First-principles data

[r2SCAN meta-GGA] SrMgPd (space group Pnma): volume = 24.9 Å³ per atom
[r2SCAN meta-GGA] Cs2Rb2OAt2 (space group I4/mmm), (100) face, 14.2 Å film: electron affinity = 1.56 eV
[HSE06 hybrid DFT] ZnGa2SiAs4 (space group I-42m), In substituting for Ga, 1 in 10: computed widest gap near the Fermi level = 1.650 eV, computed gap between filled and empty levels = 1.650 eV
[DFT-LDA] Ti2MnTe6 (space group C2/m): net moment = 0.36 μB per atom
[r²SCAN+rVV10] Bi2Fe4O9 (space group Pbam), Bi-site Cd, 1 in 4 (remark: not the ground state): net spin moment of the cell = 39 μB, largest spin moment on one atom = 4.038 μB
[HSE06 hybrid DFT] La3Bi2Te (space group P-3m1), neutral antisite Bi on the Te sublattice, 24-atom cell, from the pure elements (remark: doubtful: it includes the strain energy of another functional's geometry): defect formation energy = 0.93 eV
[HSE06 hybrid DFT] Rh4InSn6 (space group I-42m), (001) face, 4.8 Å film: work function = 4.66 eV
[GGA-PBEsol] In5Ga2Te5Se2 (space group P1): density of states within about 0.4 eV of the Fermi level = 0.415 states/eV per atom
[r²SCAN+SOC] Ir4Cu (space group I4/m), (101) surface, 12.8 Å film (remark: doubtful: it includes the strain energy of another functional's geometry): surface energy = 2.93 J/m²
[r2SCAN meta-GGA] Pt4Ag (space group R-3m), (10-11) surface, 4.8 Å film: surface energy = 1.74 J/m²
[MACE-MPA-0 (machine-learned potential)] CsKCdPbO4 (space group P2/m): transverse speed of sound in a polycrystal = 2.059 km/s, elastic Debye temperature = 263.3 K
[r²SCAN+rVV10] Sc5Co4Cu (space group P4/mmm), (110) face, 8.7 Å film: work function = 3.95 eV
[r2SCAN meta-GGA] Zr7C2N5 (space group P-1), N-site S (site 1 of 3), 1 in 10: substitution energy = 1.85 eV
[rVV10] NbTeBr3 (space group P2/c), Te-site As, 1 in 8: substitution energy = 0.59 eV
[r²SCAN+D4] InBi3Te4 (space group I4/mmm), (100) face, 16.0 Å film: computed band gap = 0.00 eV
[GGA-PBEsol] Sc8C2N3 (space group C2/m), (110) surface, 5.5 Å film: computed band gap = 0.00 eV